polar orthorhombic HfO2 with Ce substituting for 18.8% of the cations (unstressed, a single quasi-random Hf26Ce6O64 supercell, uniform P reversal in which polar and spacer layers trade places) was studied in r2SCAN+rVV10 (remark: not checked against measurements), where its E_reversed − E_initial (dopants fixed in place) equals 1.0 meV per formula unit and its spontaneous polarisation along c, taken as half the switched charge equals 45.9 μC cm⁻².
Within r2SCAN+rVV10, one Bi atom on free-standing graphene with a divacancy rebuilt as three pentagons and three heptagons (remark: not checked against measurements; assumes that the spin changes freely) is found to have a through-sheet diffusion barrier from where the atom lands of 8.59 eV.
the acid dissociation [GeF4(OH)(H2O)]⁻ ⇌ [GeF4(OH)2]²⁻ + H⁺ in aqueous solution was studied in DLPNO-CCSD(T)/CBS//B3LYP-D4 plus ωB97M-V/SMD solvation with no outer waters and a literature proton hydration energy (remark: the same calculation in ωB97M-V/SMD missed its lab check; the method's mean absolute error on like measurements is 4.4 log units), where its pKa value at 25 °C equals 8.7.
CCO(ads) → CO(ads) + C(ads) on Ru(10-15) was studied in rev-vdW-DF2 (remark: this method missed its lab check), where its intrinsic activation energy of the surface step, from the adsorbed reactant equals 0.57 eV.